Calculated properties

## Mg2Hg2ZnTe5 (R3m)
DFT (PBEsol) results
heat of formation: -0.33 eV atom⁻¹

## cubic Hf1 Ta1 (No. 221), biaxial ε∥ = -2.25%, (001) plane
DFT (LDA) results
remark: without LO-TO splitting
highest phonon wavenumber at q = 0 (without LO–TO splitting): 148 cm-1

## rhombohedral Hf3 In2 (No. 166), under 2 GPa
DFT (r2SCAN) results
volumetric change: -1.707 %

## trigonal S3 Se2 Sn3 Te1 (No. 156)
r²SCAN+D3(BJ) results
mass density: 5.333 g/cm^3
average nearest-neighbor distance: 2.669 angstrom
unit-cell parameter a: 3.779 angstrom
cell length c: 18.57 angstrom
mean distance between the Sn site and its first-shell neighbors: 2.644 angstrom

## orthorhombic Co1 Y1 (No. 63), uniaxial [100] strain of -3%
DFT (PBEsol) results
theoretical band gap Eg: 0.00 eV

## Al3TeSe2 (C2/m)
PET-OMat-S+D3(BJ) (machine-learned potential) results
heat of formation: -0.51 eV atom⁻¹

## trigonal Mg2 S3 Ta1 (No. 164)
SevenNet-0 (machine-learned potential) results
average volume per atom: 16.8 Å^3/atom

## Nb4W2CoNi (R-3m), -1% biaxial strain in the (0001) plane
DFT (PBEsol) results
average volume per atom: 15.2 Å^3/atom

## rhombohedral B2 Ga5 N5 P2 (No. 160)
rev-vdW-DF2 results
D(E) averaged from about 0.4 eV below to about 0.4 eV above EF: 0.256 states/eV per atom

## orthorhombic Se1 Ti1 (No. 62), under biaxial strain of -3.6% in the (001) plane, other dimensions fixed
DFT (r2SCAN) results
D(E) averaged from about 0.2 eV below to about 0.2 eV above EF: 0.475 states/eV per atom
strain energy per atom: 41.91 meV atom⁻¹
mean in-plane normal stress in the tension-positive convention: -11.09 GPa

## tetragonal Co1 Pd3 Ta8 (No. 123)
DFT (PBEsol) results
heat of formation: -0.19 eV atom⁻¹

## orthorhombic As1 Ga1 In1 Sb1 (No. 47)
LDA (VWN) results
D(E) averaged from about 0.2 eV below to about 0.2 eV above EF: 0.495 states/eV per atom
mean Fermi velocity ⟨vF⟩: 7.349 10⁵ m/s

## Mg2GaAl3O8 (R3m), +2.4% biaxial strain in the (10-10) plane
hybrid DFT (HSE06) results
theoretical band gap Eg: 4.98 eV

## monoclinic Hf1 S7 Sn3 Te1 (No. 6)
DFT (LDA) results
remark: doubtful: it includes the strain energy of another functional's geometry
heat of formation: -0.83 eV atom⁻¹

## tetragonal Hf1 Ni5 Sc4 (No. 123)
MACE-MPA-0 (machine-learned potential) results
bulk elastic modulus: 109 GPa

## CoPdO3 (R3c)
PET-OMAD-S (machine-learned potential) results
elastic stiffness coefficient c44: 74.86 GPa
Voigt-Reuss-Hill Poisson ratio ν_VRH: 0.361
polycrystalline longitudinal elastic wave velocity vl: 6.685 km/s
transverse elastic wave velocity in the polycrystal: 3.116 km/s
elastic-constant Debye temperature TD: 489.9 K

## tetragonal Au1 Ba1 Cd1 Ge2 (No. 119)
DFT (PBEsol) results
average volume per atom: 22.8 Å^3/atom

## orthorhombic Au1 Ni2 Pt2 Sc1 (No. 44)
DFT (r2SCAN) results
longest Sc–X distance (X = first-shell neighbor): 3.137 angstrom

## orthorhombic Mn1 Pb4 (No. 69), biaxial ε∥ = +2%, (001) plane
DFT (PBEsol) results
remark: not the ground state
average volume per atom: 29.0 Å^3/atom

## FeMn3Pt3 (P1)
DFT (LDA) results
magnetic moment: 0.00 μ_B/atom

## hexagonal Al1 B1 In2 N4 (No. 187)
DFT (LDA) results
remark: doubtful: it includes the strain energy of another functional's geometry
heat of formation: 0.11 eV atom⁻¹

## orthorhombic Al2 C2 Ta1 (No. 71), under 3 GPa
r²SCAN-L results
average volume per atom: 11.7 Å^3/atom

## tetragonal In1 Np2 Pd2 (No. 127)
DFT (LDA) results
remark: not the ground state
magnetic moment: 1.51 μ_B/atom

## orthorhombic C1 Mn2 (No. 58)
v2-sregTM results
magnetic moment: 1.29 μ_B/atom